Simulation summary

At the r²SCAN+rVV10 level, Bi4Te2O9Br2 (P4mm) shows an energy above hull of 31 meV/atom, a cohesive energy of 3.84 eV/atom, a density of 8.21 g/cm³ and a formation energy with spin-orbit coupling of -1.138 eV/atom.
According to r2SCAN meta-GGA, Ti4InSn (C2/m) has a reflectance (450 nm) of 50 %, a reflectance (550 nm) of 53 %, a reflectance (633 nm) of 53 % and a reflectance (650 nm) of 53 %.
According to r²SCAN+U, Na3Fe3(PO4)4 (C2/c) has an electron density of states mass of 24 m_e, an effective density of conduction states at 300 K of 3e+21 per cm³, a distance to the next conduction band of its spin of 0.00 eV, a hole mass of 48 m_e, a hole density of states mass of 13 m_e and an effective density of valence states at 300 K of 1.1e+21 per cm³.
At the r²SCAN+rVV10 level, Pt3SnBi5 (P2/m) shows a volume of 25.8 Å³/atom.
According to r2SCAN meta-GGA, Cu6GeMoS8 (F-43m) has a bulk modulus of 86 GPa.
At the r2SCAN meta-GGA level, Ta3Cr8In (P3m1) shows a mean interband ε2 from 800 to 2500 nm of 53.
According to r²SCAN+rVV10, NiV2S6 (C2/m) has a net moment of 0.00 μB/atom.
According to r2SCAN meta-GGA, NbFeIrGa (F-43m) has a volume of 14.5 Å³/atom.
At the r2SCAN meta-GGA level, Y3Ag4Ge2Si2 (Immm) shows a unscreened plasma energy of free electrons of 2.97 eV, a least unscreened plasma energy over polarisations of 2.06 eV, a lowest plasmon of 14.46 eV, a sunlight absorbed by an opaque piece of 52 %, a daylight through a 10 nm film of 25 % and a width of hyperbolic range of 0.00 eV.
At the r2SCAN meta-GGA level, Ni21InB20 (Pm-3m) shows a bulk modulus of 229 GPa.
According to r²SCAN+rVV10, Ag3TeS4 (I-42m) has a states at the Fermi level of 0.42 per eV per atom.
According to r2SCAN meta-GGA, FeCoAlSi (F-43m) has an electrons per atom (filled shells, Si 3p) of 2.9 and a band centre from the Fermi level (filled shells, Si 3p) of -5.48 eV.
At the r²SCAN+rVV10 shifted to the HSE06 gap level, CaSe2 (C2/c) shows a refractive index at 589 nm (perpendicular to the ab plane) of 2.32, a refractive index at 589 nm (along b) of 3.28 and a refractive index at 589 nm (along a) of 6.03.
At the r²SCAN+U level, CuPtAsO6 (C2/c) shows an energy of formation of -0.91 eV/atom.
At the HSE06 hybrid DFT level, KLuMo2O8 (P-3m1) shows a theoretical band gap of 5.56 eV.
At the r²SCAN+rVV10 level, the 121Sb Mössbauer spectrum of Sb2OF8 (P2/c) shows a mean isomer shift against InSb of 9.09 mm/s.
At the r2SCAN meta-GGA level, ScZrRu (Ima2) shows a permittivity at 633 nm (ε1) of -1.6 and a permittivity at 633 nm (ε2) of 19.
At the r²SCAN+rVV10 level, C7H8ClNO6 (P-1) shows an elastic constant (C45) of 2.1 GPa, an elastic constant (C46) of -1.8 GPa and an elastic constant (C56) of -3.4 GPa.
According to r2SCAN meta-GGA, Am(BH4)2 (Fdd2) has a field gradient Vzz (B) of -0.42 ×10²¹ V/m², a field gradient's asymmetry (B) of 0.68, a quadrupole coupling size (B) of 0.413 MHz and a highest NQR line (B) of 0.222 MHz.
According to r²SCAN+rVV10, PbPtBr6 (C2/c) has an electron mass (along b) of 1.1 m_e, an electron mass (at 5° from the normal to the ab plane) of 1.1 m_e and an electron mass (at 5° from a) of 3.8 m_e.
According to r2SCAN meta-GGA, ScHf4NbSi4 (P4/m) has a net spin moment (with spin-orbit coupling) of 0.41 μB per formula unit.
At the r2SCAN meta-GGA level, Ca2Ga3Ge (Pmm2) shows an elastic constant (C44) of 28.9 GPa, an elastic constant (C55) of 59.6 GPa and an elastic constant (C66) of 29.6 GPa.
At the r²SCAN+rVV10 level, InSn2Te4 (I-42d) shows a permittivity at 633 nm (ε1) of 5.6 and a permittivity at 633 nm (ε2) of 15.
At the r2SCAN meta-GGA level, ordered Zr3In0.75Ga0.25 (P4/mmm) shows a colour CIELAB (L*) of 80, a colour CIELAB (a*) of -2, a colour CIELAB (b*) of 2 and a colour CIELAB (C*) of 2.